First-principles data

crystal  system  functional  remark  O 1s XPS binding energy shift (initial-state approximation) referenced to the mean of all O sites in the defect-free film [eV]  initial-state O 1s core-level binding energy shift relative to the same atom in the defect-free structure [eV]
amorphous In-Zn mixed oxide with a molar In-to-Zn ratio of 1:2  O atom (bonded to 3 In and 1 Zn; to 3 In without the defect; 3.51 Å from the defect) at interstitial H (charge +1; as a hydroxyl; nearest metals Zn at 2.3 Å, In at 2.5 Å, In at 2.6 Å, In at 2.8 Å and In at 2.9 Å)  r²SCAN  not checked against measurements; a learned potential made the glass; without the cell's charged background, about 0.2 eV higher per unit of positive charge; with the core hole its sign may differ  -0.04  0.11
amorphous In-Ga-Zn oxide (In:Ga:Zn = 10:1:1)  O atom (bonded to 2 In, 1 Ga and 1 Zn; 2.70 Å from the defect) at interstitial H (charge -1; as H on metal; nearest metals Ga at 1.6 Å, In at 2.9 Å, In at 3.1 Å, Zn at 3.2 Å and In at 3.3 Å)  r²SCAN  not checked against measurements; a learned potential made the glass; the structure isn't a minimum in HSE06; usually not the lowest form at this charge; without the cell's charged background, about 0.2 eV higher per unit of positive charge; with the core hole its sign may differ  0.50  -0.48
amorphous Ga-Zn mixed oxide with a molar Ga-to-Zn ratio of 5:1  O atom (bonded to 3 Ga; 4.00 Å from the defect) at interstitial H (charge -1; as a hydroxyl; nearest metals Zn at 2.3 Å, Ga at 2.3 Å, Ga at 2.4 Å, Ga at 2.7 Å and Ga at 3.0 Å)  r²SCAN  not checked against measurements; a learned potential made the glass; metals trap two of the electrons; includes a lasting rearrangement of the glass; without the cell's charged background, about 0.2 eV higher per unit of positive charge; with the core hole its sign may differ  -0.09  -0.02
amorphous In-Ga mixed oxide with a molar In-to-Ga ratio of 1:2  O atom (bonded to 2 In and 1 Ga; to 2 In and 2 Ga without the defect; 3.37 Å from the defect) at an O vacancy (charge +2; the missing O was bonded to 3 Ga; nearest metals Ga at 1.9 Å, Ga at 2.1 Å, Ga at 2.4 Å, Ga at 3.1 Å and In at 3.3 Å)  r²SCAN  not checked against measurements; a learned potential made the glass; without the cell's charged background, about 0.2 eV higher per unit of positive charge; with the core hole its sign may differ  0.22  -0.42